Simulation summary

crystal, symmetry, system, method, remark, result
"SiO₂/Si(001) (biaxial strain: 1.5%, compressive)", -, Si atom (bonded to 4 O at 1.59 to 1.61 Å; 6.1 Å into the amorphous SiO2 from the interface) in a stack, HSE06 ΔSCF, atoms' shifts narrowly missed their lab check; one small model of the interface; the frozen core made Si's shifts 12% too large in test molecules; includes this model's interface dipole, E_B − ⟨E_B⟩ for Si 2p (average taken inside the Si layer) 4.04 eV
diamond cubic Si, Fd-3m, "As on Si's site next to B on Si's site, charge 0, atom: Si with 3 Si at 2.36 to 2.37 Å and 1 As at 2.44 Å, 2.4 Å from the defect", HSE06 ΔSCF on r2SCAN geometries, such values missed their lab check; one k-point can split like atoms by about 0.3 eV; the frozen core may make Si's shifts 10 to 20% too large, change in silicon 2p binding energy from its perfect-crystal value 0.47 eV